Computed values

We ran PBE on LaIn2N3 [P-3m1] (remark: without LO-TO splitting) and found that its highest Γ-point phonon frequency is 507 cm⁻¹.
We ran GFN1-xTB (tight binding) on GeSi3C3Sn [#156] (remark: without LO-TO splitting) and found that its highest Γ-point phonon frequency is 806 cm⁻¹.
When PNbS4 [I-4] (+1% biaxial strain in the (001) plane) is calculated with PBEsol (remark: without LO-TO splitting), the highest Γ-point phonon frequency is 436 cm⁻¹.
When Ca4PBiO [#107] (-0.5% biaxial strain in the (100) plane) is calculated with PET-MAD-S 1.6 (machine-learned potential) (remark: without LO-TO splitting), the highest Γ-point phonon frequency is 397 cm⁻¹.
When Cd2ZnTe3 [#44] is calculated with MACE-MPA-0 (machine-learned potential) (remark: without LO-TO splitting), the highest Γ-point phonon frequency is 159 cm⁻¹.
When ZrTaC2 [R-3m] is calculated with PBEsol (remark: without LO-TO splitting), the highest Γ-point phonon frequency is 696 cm⁻¹.
When InAl2B2N5 [#160] is calculated with PET-OMat-S (machine-learned potential) (remark: without LO-TO splitting), the highest Γ-point phonon frequency is 1146 cm⁻¹.
We ran PBEsol on Mg2CdZnO4 [P4/mmm] (remark: without LO-TO splitting) and found that its highest Γ-point phonon frequency is 549 cm⁻¹.